DFT results

According to MS2, MoSn₃Se₈ (P3m1) (remark: doubtful: it includes the strain energy of another functional's geometry) has a formation energy of -0.3 eV/atom.

At the TM level, Sn5S2SeTe2 (R-3m) shows a formation energy of -0.4 eV/atom.

According to PBEsol, Tl5CuO2Te (P4/mmm) has a formation energy of -0.3 eV/atom.

At the r2SCAN level, Al₅PAs₃Sb (Imm2) shows a formation energy of -0.6 eV/atom.